According to TASK, Mo7Ni (space group Im-3m) (on the lattice of Ta7Ni) has a density of states within about 0.2 eV of the Fermi level of 0.959 states/eV per atom, a spin polarisation near the Fermi level of -7.33 % and a largest spin moment on one atom of 0.479 μB.
According to hybrid DFT (HSE06), orthorhombic AlCoNiCu (space group Pmmm) has a density of states within about 0.2 eV of the Fermi level of 0.328 states/eV per atom, a spin polarisation near the Fermi level of 0.11 % and a largest spin moment on one atom of 1.870 μB.
According to HSE12s, tetragonal Ir4Cu3Al (space group I4/mmm) has a density of states within about 0.2 eV of the Fermi level of 0.668 states/eV per atom.
According to r²SCAN+rVV10, Mg3Pt2In2 (space group R-3m) has a density of states within about 0.2 eV of the Fermi level of 0.277 states/eV per atom.
At the DFT (r2SCAN) level, tetragonal NaLaPb2O6 (space group P4/mmm) shows a density of states within about 0.2 eV of the Fermi level of 0.187 states/eV per atom.
At the hybrid DFT (HSE06) level, orthorhombic Hf4TiAl3 (space group Fmmm) ((001) biaxial strain, ε = +4.5%) shows a density of states within about 0.2 eV of the Fermi level of 0.619 states/eV per atom.
At the DFT (LDA) level, monoclinic HfMnSe4 (space group C2/m) shows a density of states within about 0.2 eV of the Fermi level of 0.365 states/eV per atom, a spin polarisation near the Fermi level of -8.84 % and a largest spin moment on one atom of 2.862 μB.
At the TM level, tetragonal Cu3Sn2Sb (space group P4/mmm) (remark: doubtful) shows a density of states within about 0.2 eV of the Fermi level of 0.414 states/eV per atom.
At the DFT-PBEsol level, monoclinic Tl2RhCl2Br4 (space group C2/m) shows a density of states within about 0.2 eV of the Fermi level of 0.700 states/eV per atom.
At the DFT-PBEsol level, rhombohedral OsNiF6 (space group R-3) shows a density of states within about 0.2 eV of the Fermi level of 0.493 states/eV per atom, a spin polarisation near the Fermi level of -99.92 % and a largest spin moment on one atom of 1.607 μB.
At the DFT (r2SCAN) level, rhombohedral CrB3 (space group R-3m) (lattice fixed to that of VB3) shows a density of states within about 0.2 eV of the Fermi level of 0.362 states/eV per atom.
According to optB86b-vdW, orthorhombic Sc2AsSe (space group Pmmn) has a density of states within about 0.2 eV of the Fermi level of 0.403 states/eV per atom.
According to vdW-DF2, BaBiO3 (space group Pm-3m) (at 2 GPa) has a density of states within about 0.2 eV of the Fermi level of 0.182 states/eV per atom, a shear modulus (Hill average) of 57.33 GPa, a Young's modulus (Hill average) of 145.5 GPa, an elastic constant C11 of 203.8 GPa, an elastic constant C12 of 55.46 GPa and an elastic constant C44 of 48.21 GPa.
At the r²SCAN+rVV10 level, orthorhombic HfCuGa2 (space group Cmcm) shows a density of states within about 0.2 eV of the Fermi level of 0.430 states/eV per atom.
According to DFT-PBEsol, Mo4AlGeC2 (space group P-6m2) (+2.4% biaxial strain in the (10-10) plane, other dimensions held) has a density of states within about 0.2 eV of the Fermi level of 0.608 states/eV per atom, an energy relative to the unstrained cell of 22.54 meV/atom and a mean in-plane stress, positive in tension of 10.69 GPa.
According to DFT-PBEsol, tetragonal Ir3Si (space group I4/mcm) has a density of states within about 0.2 eV of the Fermi level of 0.556 states/eV per atom.